Task: estimate the PBEsol on r2SCAN geometries result for Hf solute in cobalt disilicide (space group Fm-3m, no. 225) (rich limits set by the pure elements or spontaneous vacancies, ignoring other compounds) (remark: the same calculation in r2SCAN missed its lab check; this route is in doubt).
Answer: equilibrium activation energy Q for diffusion via Co vacancies in the Co-rich limit, measured from its lowest-energy site 7.23 eV and activation energy for Co-vacancy-mediated diffusion at equilibrium under Si-rich conditions, referenced to the most stable site 2.89 eV